DFT results

TaNbRu2 (space group P4/mmm), -3.6% biaxial strain in the (001) plane / GGA-PBE / lowest optical phonon at the zone centre (negative if imaginary): 93.45 cm⁻¹
tetragonal BaAg2Se2 (space group I4/mmm), +1% biaxial strain in the (001) plane / GGA-PBE / lowest optical phonon at the zone centre (negative if imaginary): 44.91 cm⁻¹
orthorhombic Li2Sn2O5 (space group Ccc2) / SevenNet-l3i5 (machine-learned potential) / lowest optical phonon at the zone centre (negative if imaginary): 57.43 cm⁻¹
Hg2ClI (space group I4mm), +3% uniaxial strain along [110] / r²SCAN+D3(BJ) / lowest optical phonon at the zone centre (negative if imaginary): 31.01 cm⁻¹
rhombohedral ordered AlAs0.5Sb0.5 (space group R3m), +2% biaxial strain in the (11-20) plane / GGA-PBE / lowest optical phonon at the zone centre (negative if imaginary): 61.74 cm⁻¹
tetragonal SnF2 (space group P4_12_12), +2% biaxial strain in the (110) plane / GGA-PBE / lowest optical phonon at the zone centre (negative if imaginary): 25.87 cm⁻¹ / mean electronic relative permittivity: 3.109 / long-wavelength refractive index (mean over directions): 1.763
Rh2S3 (space group R-3c), at 6 GPa / vdW-DF / lowest optical phonon at the zone centre (negative if imaginary): 151.8 cm⁻¹
Mn7Co (space group Im-3m) / PET-OMat-S (machine-learned potential) / lowest optical phonon at the zone centre (negative if imaginary): 14.26 cm⁻¹